Simulation summary

Crystal; Space group; Case; Theory; Remark; Energy barrier for dissociating gaseous H2S on the surface (r²SCAN) [eV]
Co3Ni5; P2/m, monoclinic; (012) face; the study of a molecule's splitting in DFT (r2SCAN, on a path from the gas that only a learned potential relaxed); on (012); 0.00
Hf3Ni7Si4; C2/m, monoclinic; (112) face; r2SCAN; on (112), with the saddle 0.76 eV below the gas; 0.00